r2SCAN+rVV10 gives a-B₀.₀₅C₀.₉₅ (mass density 2.781 g cm⁻³) (remark: a learned potential made the glass) an E of 509 GPa, an average number of nearest neighbors per atom of 3.50, an average bond distance of 1.512 Å, a formation energy per atom (E_form) of 0.620 eV atom⁻¹ and a hydrostatic pressure P of 2.2 GPa.
r2SCAN+rVV10 predicts that amorphous B48N39C13 at 3.109 g/cm³ (remark: a learned potential made the glass) has an E of 522 GPa, an average number of nearest neighbors per atom of 3.79, an average bond distance of 1.554 Å, a formation energy per atom (E_form) of -0.568 eV atom⁻¹ and a hydrostatic pressure P of 13 GPa.